Computed values

crystal	symmetry	case	functional	result	measured
rhombohedral tungsten(IV) sulfide	-	+1.2% [11-20]/[1-100] shear strain	r2SCAN+D3(BJ)	calculated band-gap energy 1.14 eV	unstrained WS2 (3R, R3m): optical gap 2.07 eV
In2GaAlAs4	P-4m2	-	DFT (r2SCAN)	cell volume per atom 25.5 Å³/atom	-
B2 CoFe	Pm-3m	+2.4% biaxial strain in the (110) plane, other dimensions held	DFT-PBEsol	net magnetization 2.27 Bohr magnetons per atom	unstrained CoFe (ordered CsCl type, Pm-3m): saturation moment per atom 2.5 μB (298 K, atomically ordered, approximate value)
Nb2TiSi2C5	R3m, No. 160	keeping the HfNb2Si2C5 lattice	DFT (r2SCAN)	lowest optical phonon frequency at Γ (imaginary shown as negative) 71.70 1/cm	-